## CuPt-ordered InAlP2 (R3m)
optB88-vdW results
remark: doubtful: it includes the strain energy of another functional's geometry
energy of formation: -0.46 eV per atom

## tetragonal silicon disulfide (I-42d), neutral S vacancy, 24-atom supercell
r2SCAN results
mean outward shift of the defect site's first shell of neighbours: -0.340 Å
largest shift of a host atom: 0.493 Å

## W2MoS5Se (Cm), 2D sheet, number of layers: 2
PBE results
remark: doubtful
ionization potential: 5.44 eV

## Bi2Se3 (Pnma), (100) surface, 17.5 Å film
WC results
electron affinity: 4.34 eV

## HfSiO4 (hafnium silicate) (Cmmm), (0 1 0)-oriented surface, 9.8 Å thick film
LDA results
ionization potential: 7.12 eV

## WN (tungsten mononitride) (P6_3mc), (10-10)-oriented surface, 10.0 Å thick film
PBE results
density of states within about 0.4 eV of the Fermi level: 0.613 states/eV per atom

## scandium gallium nitride (Sc2GaN3), (10-10)-oriented slab, ~8 Å thick ({211} of the parent cubic lattice), outermost Sc replaced by Bi
PBE results
ionization potential: 4.15 eV

## tantalum titanium selenide (TaTiSe4) (P-6m2), neutral Ti self-interstitial, relative to the pure elements, supercell of 24 atoms
r2SCAN results
remark: doubtful: it includes the strain energy of another functional's geometry
defect formation energy: -2.38 eV

## SiO2 (P6222)
r2SCAN results
remark: doubtful: it includes the strain energy of another functional's geometry
energy of formation: -2.92 eV per atom
experiment: SiO2 (alpha quartz, P3121): formation enthalpy = -910.94 kJ/mol

## Cd2AsBr(11-20) slab (P3m1), 4.4 Å thick film
PBEsol results
mean distance to the nearest neighbour: 2.551 Å
distance between the film's outermost nuclei: 3.289 Å
shortest distance between two atoms: 2.502 Å

## Sc9B3In2Sn (P-3m1)
PW91 results
remark: doubtful
density of states within about 0.4 eV of the Fermi level: 0.644 states/eV per atom

## WGe (P213), (001) surface, 7.5 Å film
PBEsol results
calculated band gap: 0.00 eV